Calculated properties

an adlayer of atomic N on Al/Ni-terminated NiAl(110) (0.94 nm² cell) was studied in optB88-vdW//rev-vdW-DF2 (remark: not checked against measurements), where its mean formation energy per adsorbate (1.1 per nm², against N2(g)) equals -0.45 eV. Within HISS, the F_O defect in a-In-Ga-O (In/Ga = 2/1) (mean across sites, E$_F$ at CBM, reservoirs ½F$_2$ and ½O$_2$) (remark: a learned potential made the glass; not checked against measurements; some of its traps are shallow in r2SCAN, and may ionise in a larger cell) is found to have a formation energy (charge -1) of 0.94 eV. Al at the coincidence interface of Rh(111) with bcc Ta(110) (one solute atom per 0.75 nm², matched at 6:5 surface cells, rotated by 19.5°, Ta strained by -0.4% and -2.4%) was studied in r2SCAN (remark: this method missed its lab check; an idealized interface, with no sites tried inside the Ta; the host has moments that may be an artifact; the conductor would break within itself first), where its Rice-Wang change in the work of separation per solute atom (negative if embrittling) (solute on the Rh fracture surface) equals -0.20 eV and its change in the work of separation per area (solute on the Rh fracture surface) equals -0.04 J/m². Within ωB97M-V/SMD//B3LYP-D4, the seventh transition state in the aqueous cleavage of the Si-N bond of Si(NH2)2F-NHSiH3 (a cluster model of silicon nitride) by acetic acid (3 further explicit waters, etchant at 1 mol/L, associative path; at this point: Si-N breaks) is found to have a Si-N Wiberg bond order (bond to the leaving group) of 0.12, an intrinsic atomic orbital charge on the central Si of 1.84 e and an intrinsic atomic orbital charge on the leaving N of -1.00 e. B2 PdBe [Pm$\bar{3}$m, No. 221] was studied in HSE06 (remark: not checked against measurements; the lattice has imaginary phonons at 295 K in one or more functionals), where its ballistic conductance per area (across the (001) plane) equals 0.901 ×10¹⁵ S/m², its ballistic conductance per area (across the (110) plane) equals 0.875 ×10¹⁵ S/m², its ballistic conductance per area (across the (111) plane) equals 0.900 ×10¹⁵ S/m² and its ballistic conductance per area (mean over all planes) equals 0.889 ×10¹⁵ S/m². Within r2SCAN on rescaled PBEsol geometries, a freestanding 1.18-nm-thick (100)-oriented thin film of platinum [Fm$\bar{3}$m, No. 225] (at 300 K, for charge transport in the [011] direction in a slab of 6 atomic planes) (remark: not checked against measurements) is found to have a ballistic conductance per width (Fermi level shifted by -0.2 eV) of 26.6 G₀/nm, a ballistic conductance per width (Fermi level shifted by -0.1 eV) of 25.3 G₀/nm, a ballistic conductance per width (Fermi level shifted by +0.1 eV) of 20.7 G₀/nm and a ballistic conductance per width (Fermi level shifted by +0.2 eV) of 19.5 G₀/nm. the gas-phase ion-pair formation e⁻ + ZrCl2Br2 → ZrCl2Br⁺ + Br⁻ + e⁻ was studied in CCSD(T)//ωB97X-D3(BJ) (remark: not checked against measurements), where its thermochemical threshold energy at 0 K equals 8.75 eV. missing O atom with H added, near the boundary of amorphous Al$_2$O$_3$ on amorphous InGaZnO$_4$ (1.2 Å from interface 1 on the amorphous Al$_2$O$_3$ side) was studied in r2SCAN (remark: one site in one model; includes a wider rearrangement of the stack; a lower structure may be missing; the passivant doesn't stay bonded at the defect; not checked against measurements), where its binding energy (positive if bound) relative to a free H atom (charge +2 before and after) equals 1.45 eV, its binding energy (positive if bound) relative to a free H atom (Fermi level at the VBM of amorphous InGaZnO4) equals 4.61 eV, its binding energy (positive if bound) relative to a free H atom (Fermi level at mid-gap of amorphous InGaZnO4) equals 3.85 eV and its binding energy (positive if bound) relative to a free H atom (Fermi level at the CBM of amorphous InGaZnO4) equals 3.10 eV. Within r2SCAN+rVV10, a parallel bilayer of PtS2 sliding from AbC AbC to AbC BcA stacking (stacking listed bottom to top, anions in uppercase) is found to have a lattice constant (fixed at the lone layer's) of 3.527 Å. Within rev-vdW-DF2, Rh(CH$_2$CHCH$_2$)$_2$* → Rh(CH$_2$CHCH$_2$)* + CH$_2$CHCH$_2$* on Si-terminated RhSi(011) (MnP-type, b < a < c) (remark: this method missed its lab check) is found to have an activation barrier from the adsorbed reactant of 0.49 eV. The initial uptake of Hf(NO3)4 with no inhibitor on adsorbate-free TiN(100) paired with non-crystalline SiO$_2$ bearing 4.1 OH per square nanometre (precursor pressure of 10 Pa) was studied in transition-state theory on optB88-vdW//r2SCAN+rVV10 (no better than guessing on published processes) (remark: r2SCAN+rVV10 missed its lab check on sticking probabilities; first steps on ideal surfaces, not a film's selectivity; one patch of a glass that a learned potential made; the slab has a lower form; this approach missed its lab check on selectivity; uptake on TiN(100) may be too high), where its log10 of the uptake rate on TiN(100) over that on SiO2 (250 °C) equals 2.4 and its log10 of the uptake rate on TiN(100) over that on SiO2 (350 °C) equals 3.0. Within rev-vdW-DF2//r2SCAN+rVV10, the reaction [C2H5O]* + MoO2Cl2 → Cl* + [C2H5O]MoO2Cl* at a full inhibitor layer of ethanol (bound by EtOH → C2H5O* + ½ H2; 5.9 per nm²) on Mo(110) (clean surface) (surface cell area 1.54 nm²) (remark: not checked against measurements; from a constrained structure, not a true saddle; the top may be a constrained point on the way into the layer) is found to have a transition-state energy (relative to the separated reactants) of -0.44 eV.